Calculated properties

DFT-r2SCAN gives TmNiGa (Pnma) a stiffness coefficient c11 of 155 GPa, a stiffness coefficient c12 of 50.5 GPa, a stiffness coefficient c13 of 83.6 GPa, a stiffness coefficient c22 of 184 GPa, a stiffness coefficient c23 of 104 GPa and a stiffness coefficient c33 of 155 GPa.
DFT-r2SCAN predicts that Hf(AsO4)F (C2/m) has a stiffness coefficient c11 of 226 GPa, a stiffness coefficient c12 of 52.5 GPa, a stiffness coefficient c13 of 110 GPa, a stiffness coefficient c22 of 292 GPa, a stiffness coefficient c23 of 53.2 GPa and a stiffness coefficient c33 of 253 GPa.
DFT-r2SCAN predicts that Cs3La(N3)6 (P-1) has a stiffness coefficient c11 of 33.1 GPa, a stiffness coefficient c12 of 18.5 GPa, a stiffness coefficient c13 of 17.5 GPa, a stiffness coefficient c22 of 34.1 GPa, a stiffness coefficient c23 of 15.9 GPa and a stiffness coefficient c33 of 29.6 GPa.
r2SCAN+rVV10 predicts that C10H6CuN6O8 (P-1) has a stiffness coefficient c44 of 10.5 GPa, a stiffness coefficient c55 of 18.2 GPa, a stiffness coefficient c66 of 10.5 GPa, a stiffness coefficient c14 of 3.8 GPa, a stiffness coefficient c15 of 2.2 GPa and a stiffness coefficient c16 of -1.7 GPa.
DFT-r2SCAN predicts that CrV2S4 (C2/m) has a stiffness coefficient c11 of 165 GPa, a stiffness coefficient c12 of 43.6 GPa, a stiffness coefficient c13 of 41.1 GPa, a stiffness coefficient c22 of 148 GPa, a stiffness coefficient c23 of 50.0 GPa and a stiffness coefficient c33 of 173 GPa.
DFT-r2SCAN predicts that Sr3AuIn (C2/m) has a stiffness coefficient c11 of 45.4 GPa, a stiffness coefficient c12 of 18.8 GPa, a stiffness coefficient c13 of 14.2 GPa, a stiffness coefficient c22 of 38.3 GPa, a stiffness coefficient c23 of 25.3 GPa and a stiffness coefficient c33 of 34.3 GPa.
DFT-r2SCAN predicts that YAgIn6 (Cmmm) (remark: elastically unstable) has a stiffness coefficient c11 of 66.0 GPa, a stiffness coefficient c12 of 41.1 GPa, a stiffness coefficient c13 of 54.3 GPa, a stiffness coefficient c22 of 65.2 GPa, a stiffness coefficient c23 of 36.6 GPa and a stiffness coefficient c33 of 84.7 GPa.
DFT-r2SCAN predicts that Ba2Pt3O8 (C2/m) has a stiffness coefficient c46 of -0.4 GPa.
r2SCAN+rVV10 gives C15H14N2O (P-1) a stiffness coefficient c44 of 2.9 GPa, a stiffness coefficient c55 of 5.7 GPa, a stiffness coefficient c66 of 9.1 GPa, a stiffness coefficient c14 of 0.2 GPa, a stiffness coefficient c15 of -0.3 GPa and a stiffness coefficient c16 of -1.6 GPa.
DFT-r2SCAN predicts that Y2Sc5 (C2/m) has a stiffness coefficient c44 of 39.6 GPa, a stiffness coefficient c55 of 23.9 GPa, a stiffness coefficient c66 of 39.3 GPa, a stiffness coefficient c15 of -12.5 GPa, a stiffness coefficient c25 of -1.4 GPa and a stiffness coefficient c35 of 14.9 GPa.
r2SCAN+rVV10 predicts that BaCaLa2Te4 (P2/m) has a stiffness coefficient c11 of 79.1 GPa, a stiffness coefficient c12 of 24.3 GPa, a stiffness coefficient c13 of 38.0 GPa, a stiffness coefficient c22 of 78.9 GPa, a stiffness coefficient c23 of 37.7 GPa and a stiffness coefficient c33 of 65.6 GPa.
DFT-r2SCAN gives BaLa4Ag5 (P4/mmm) a stiffness coefficient c11 of 64.0 GPa, a stiffness coefficient c12 of 39.5 GPa, a stiffness coefficient c13 of 38.1 GPa, a stiffness coefficient c33 of 67.7 GPa, a stiffness coefficient c44 of 18.6 GPa and a stiffness coefficient c66 of 21.7 GPa.